Calculated properties

[mBJ] MoCl6 (space group P-31m), at 0.5 GPa: theoretical band gap Eg = 1.49 eV
[rMGGAC] Fe2Sn (space group P-3m1): theoretical band gap Eg = 0.00 eV
[DFT (LDA)] Mg3Y3CuSi2 (space group P-62m): theoretical band gap Eg = 0.00 eV
[vdW-DF2] L12 TaCo3 (space group Pm-3m), -1.5% axial strain in the [111] direction: theoretical band gap Eg = 0.00 eV